{"compound": "amorphous phase of InGaZnO4 (3 K/ps quench)", "system": "In atom (bonded to 5 O; 3.65 Å from the defect) at an O vacancy (charge 0; the missing O was bonded to 1 Ga and 2 Zn; nearest metals Zn at 1.5 Å, Ga at 1.7 Å, Zn at 1.9 Å, Zn at 3.2 Å and Zn at 3.5 Å)", "method": "DFT-r2SCAN", "remark": "such values missed their lab check, which had only other elements; a learned potential made the glass", "quadrupole coupling C_Q of ¹¹⁵In [MHz]": 241, "field-gradient asymmetry η": 0.33}